Computed values

r²SCAN run on Hf3BeN in Cmcm, (023) surface finished: surface energy = 2.21 J m⁻²
r²SCAN run on (0 1 0)-oriented monoclinic Sc3Zr2N4 surface in C2/m, no. 12 finished: surface energy = 1.46 J m⁻²
r²SCAN+rVV10 run on (1 1 2)-oriented tetragonal Rb2OsO2F4 surface in I4/mmm, no. 139 finished: surface energy = 0.25 J m⁻²
r²SCAN run on LiSn4Se8 in F-43m, (211) surface finished: surface energy = 0.23 J m⁻²
r²SCAN run on (0 1 0)-oriented orthorhombic Mn3As surface in Cmcm, no. 63 finished: surface energy = 0.88 J m⁻²
GGA-PBEsol run on (1 1 2)-oriented orthorhombic Pr2Rh2Cu surface in Cmce, no. 64 finished: surface energy = 1.37 J m⁻²
r²SCAN+rVV10 run on (1 1 0)-oriented cubic Sc3TlO surface in Pm-3m, no. 221 finished: surface energy = 1.55 J m⁻²
r²SCAN run on LiCa4B3N6 in Im-3m, (100) surface, another cut (remark: may be polar) finished: surface energy = 1.73 J m⁻²
r²SCAN run on HfSiS in P4/nmm, (001) surface finished: surface energy = 0.37 J m⁻²
r²SCAN run on (11-23)-oriented hexagonal TaCr2 surface in P63/mmc, no. 194, NM calculation finished: surface energy = 3.60 J m⁻²
r²SCAN run on (0 0 1)-oriented orthorhombic Pd3Cu13 surface in Amm2, no. 38 finished: surface energy = 1.70 J m⁻²
r²SCAN run on (2 1 1)-oriented CsCl-type ScPt surface finished: surface energy = 1.40 J m⁻²